{"compound": "VNbN₂(110) surface", "space_group": "Cmc2₁", "system": "film thickness 3.9 Å", "method": "GGA-PBEsol", "work function [eV]": 3.02}
{"compound": "NbP", "space_group": "I4₁md", "system": "neutral H in an interstitial position (Hᵢ), supercell of 36 atoms, under phosphorus-rich conditions", "method": "optB88-vdW", "remark": "doubtful: it includes the strain energy of another functional's geometry", "ΔEf [eV]": -0.21}
{"compound": "TiGaSb", "space_group": "Fdd2", "system": "(100) surface, 6.6 Å film", "method": "GGA-PBEsol", "DOS near EF (about ±0.2 eV) [states/eV per atom]": 0.910}
{"compound": "Mg₃Cd₂Be₂ZnS₈", "space_group": "P2", "method": "HSE06@PBE", "calculated band gap [eV]": 3.65}
{"compound": "TlGa₃Ge₄Te₄", "space_group": "Cm", "system": "2D slab, 2L", "method": "HSE06", "remark": "doubtful: the step to a band edge, which was taken from another method's bands, may not hold here", "calculated band gap [eV]": 0.52}
{"compound": "NiAs-type CrSb(11-20) surface", "system": "film thickness 8.0 Å", "method": "GGA-PBEsol", "remark": "doubtful: it includes the strain energy of another functional's geometry", "surface energy γ [J m-2]": 1.25}
{"compound": "Co₉Cu(010) surface", "space_group": "Amm2", "system": "film thickness 18.8 Å", "method": "GGA-PBE", "average nearest-neighbour interatomic distance [Å]": 2.452, "vertical distance between the film's topmost and bottommost nuclei [Å]": 17.37, "minimum atomic pair distance r_min [Å]": 2.394}
{"compound": "Th₂N₂Se", "space_group": "I4/mmm", "system": "neutral missing Th atom (v_Th), 25-atom supercell", "method": "GGA-PBEsol", "remark": "doubtful: the moment doesn't fit the electron count, so bands are partly filled on this k-mesh", "total spin magnetic moment of the cell [μB]": 3.388, "largest local spin magnetic moment μ_spin [μB]": 0.395}
{"compound": "Ba₃Ac", "space_group": "P6₃/mmc", "system": "neutral missing Ac atom (v_Ac), supercell of 24 atoms, under barium-rich conditions", "method": "PET-OMat-S (machine-learned potential)", "ΔEf [eV]": 0.60}
{"compound": "TaMoN₂", "space_group": "P-3m1", "system": "neutral missing Mo atom (v_Mo), 36-atom supercell", "method": "GGA-PBEsol", "DOS near EF (about ±0.4 eV) [states/eV per atom]": 0.331}
{"compound": "BaSrTi2O6", "space_group": "Fm-3m", "method": "WC", "calculated band gap [eV]": 1.82, "lab value": "Ba0.5Sr0.5TiO3 (alloy, Pm-3m): optical gap = 3.2 eV (film, spin-coated at 8000 rpm on Si, annealed at 850 C, Tauc plot from reflectance)"}
{"compound": "AlB₃P₄", "space_group": "P-43m", "method": "revPBE+D3", "Hill-averaged shear modulus GH [GPa]": 105.0, "Hill-averaged Young's modulus [GPa]": 248.9, "E_mix (ref. BP and AlP, both F-43m) [meV atom⁻¹]": 253.4, "ν (Hill average)": 0.185, "calculated Vickers hardness (empirical relation) [GPa]": 15.86, "longitudinal wave speed cL in a polycrystal [km/s]": 9.944}
{"compound": "Cd₂SeS", "space_group": "P4/mmm", "method": "GGA-PBE", "mass density [g/cc]": 6.262, "average nearest-neighbour interatomic distance [Å]": 2.813, "average nearest-neighbor distance around S (CN = 6) [Å]": 2.813, "average nearest-neighbor distance around Se (CN = 6) [Å]": 2.813}
{"compound": "GaAlN₂(11-20) surface", "space_group": "P3m1", "system": "film thickness 4.8 Å", "method": "PBE0@PBE", "calculated band gap [eV]": 3.47}
{"compound": "CsRbAs₂O₄", "space_group": "Pmc2₁", "method": "r²SCAN", "average nearest-neighbor distance around Cs (CN = 8) [Å]": 3.150}
{"compound": "Ge₃Si", "space_group": "P3m1", "system": "As on the Ge site (As_Ge) (site 2 of 6), 16.7% As substitution", "method": "GGA-PBEsol", "lattice parameter a [Å]": 4.034, "c [Å]": 12.78, "⟨dNN⟩ (dopant site, 4-fold coordination) [Å]": 2.472, "per-atom volume change ΔV/V0 [%]": 1.619}